Computed values

compound, space group, case, theory, remark, result, expt.
Fe3CoN4, No. 215, -, PET-OMat-S (machine-learned potential), -, shear modulus (Hill average) 55.85 GPa; Young's modulus (Hill average) 156.3 GPa; highest zone-centre vibration of the computed cell 616.2 cm⁻¹; energy of mixing from CoN and FeN in the F-43m structure -15.92 meV/atom; Poisson's ratio (Hill average) 0.399; longitudinal speed of sound in a polycrystal 7.326 km/s, -
Cr2CoNi5, I4/mmm, -, DFT-PBEsol, doubtful, density 8.923 g/cm³; mean distance to the nearest neighbour 2.456 Å; lattice constant a 4.912 Å; lattice constant c 7.040 Å; mean distance from Ni to its 12 nearest neighbours 2.467 Å; mean distance from Co to its 12 nearest neighbours 2.467 Å, -
ScAlN2, No. 10, "substitutional cadmium on the aluminum site (site 2 of 2), 1 out of 6", DFT-HSE06, -, theoretical gap between filled and empty levels 0.000 eV, -
VGeO4 (110), No. 109, 8.9 Å thick film, LDA+U, -, ionization potential 7.23 eV, -
RuCu3Al8, No. 221, "neutral vacancy on the aluminum sublattice, 24-atom host supercell", BEEF-vdW, -, density of states within about 0.4 eV of the Fermi level 0.421 states/eV per atom, -
thorium brannerite (ThTi2O6), -, -, DFT-r2SCAN, -, static dielectric constant 31.0, -
wurtzite BP, P63mc, "Pt substituting for B, 1 in 36", MGGAC, -, theoretical widest gap near the Fermi level 0.330 eV; theoretical gap between filled and empty levels 0.000 eV, undoped BP (F-43m): band gap = 2.0 eV (298 K)
TiMoSi (001), No. 62, 4.0 Å thick film, vdW-DF2, doubtful: it includes the strain energy of another functional's geometry, surface energy 2.00 J/m², -
Mg2Y2Cu, No. 15, "neutral copper-on-yttrium antisite, 30-atom host supercell", DFT-HSE06, -, density of states within about 0.4 eV of the Fermi level 0.628 states/eV per atom, -
In4GaP4As (100), No. 119, 6.2 Å thick film, HISS+SOC, -, theoretical band gap 1.03 eV, -
SrHOBr (11-20), No. 186, 4.1 Å thick film, WC, -, theoretical band gap 4.71 eV, -
La3Ag2NiGa3, P-62m, -, SevenNet-l3i5 (machine-learned potential), -, elastic constant C44 20.04 GPa; highest zone-centre vibration of the computed cell 134.1 cm⁻¹; Poisson's ratio (Hill average) 0.378; longitudinal speed of sound in a polycrystal 3.160 km/s; transverse speed of sound in a polycrystal 1.401 km/s; elastic Debye temperature 164.9 K, -
K2CaSnO4, P2/m, "F substituting for O (next to 1 Ca and 2 Sn), 1 in 16", DFT-PBEsol, -, substitution energy -0.23 eV, -
PbBi2O6, P-31m, -, MACE-MPA-0 (machine-learned potential), -, formation energy -1.08 eV per atom, -
SiGeO4 (010), No. 65, 12.3 Å thick film, r2SCAN+rVV10, doubtful: it includes the strain energy of another functional's geometry, surface energy 1.54 J/m², -
LaYAg2O2, No. 74, -, DFT-r2SCAN, -, formation energy -2.19 eV per atom, -
WCr4Ga, F-43m, "Sb substituting for Cr, 1 in 16", rev-vdW-DF2, -, density of states within about 0.4 eV of the Fermi level 0.724 states/eV per atom, -
Ca4ZnAl, No. 123, "neutral aluminum-on-calcium antisite (4-fold site), supercell size: 24 atoms, reference: pure elements", DFT-HSE06, doubtful: it includes the strain energy of another functional's geometry, formation energy -0.11 eV, -
Hf4C3N (110), No. 123, 9.2 Å thick film, DFT-HSE06, doubtful: it includes the strain energy of another functional's geometry, surface energy 1.75 J/m², -
InGaAlN3, No. 186, "neutral vacancy on the nitrogen sublattice (next to 1 Ga and 3 In), 48-atom host supercell", DFT-r2SCAN, doubtful, net spin moment of the cell 0.375 μB; largest spin moment on one atom 0.020 μB, -
TiMoAl2, No. 44, -, DFT-r2SCAN, -, volume 15.5 Å³ per atom, -
WMo6, No. 139, -, EAM (force field), -, lowest optical phonon at the zone centre (negative if imaginary) 87.17 cm⁻¹, -
Y5TiN6, C2/m, "(010) surface, 10.1 Å film", DFT-HSE06, -, work function 2.86 eV, -
RbK2LaI6, No. 146, "neutral vacancy on the potassium sublattice (site 1 of 2), 30-atom host supercell", r2SCAN+D4, -, theoretical widest gap near the Fermi level 3.553 eV; theoretical gap between filled and empty levels 0.000 eV, -
GaAl5As3Sb3, No. 6, "neutral vacancy on the antimony sublattice (site 3 of 3), 24-atom host supercell", WC, doubtful, net spin moment of the cell 0.328 μB; largest spin moment on one atom 0.025 μB, -
ZrBr2I2, P-1, "neutral Cu interstitial, 30-atom cell, from the pure elements", vdW-DF2, doubtful: it includes the strain energy of another functional's geometry, formation energy 1.53 eV, -
Y3LuS3O4, Amm2, -, DFT-r2SCAN, -, mean electron effective mass 0.36 electron masses, -
MnGeTe3, R-3, "sheet, 2 layers", rVV10, doubtful: this method may have relaxed the cell to another structure than the given one, density of states within about 0.2 eV of the Fermi level 0.327 states/eV per atom; spin polarisation near the Fermi level 57.74 %; largest spin moment on one atom 3.259 μB, -
Ca6Ag16N, Im-3m, "Cd substituting for Ca, 1 in 12", PET-OMat-S (machine-learned potential), -, substitution energy 1.18 eV, -
Mg12S10TeSe, No. 5, -, DFT-r2SCAN, doubtful, hole mass (harmonic mean over directions) 0.980 m_e, -
VFe2Pd2Pt4, No. 8, -, DFT-r2SCAN, doubtful, volume 14.4 Å³ per atom, -
Ba2SrPt7B2, No. 12, "neutral vacancy on the boron sublattice, 36-atom host supercell", DFT-HSE06, -, density of states within about 0.4 eV of the Fermi level 0.235 states/eV per atom, -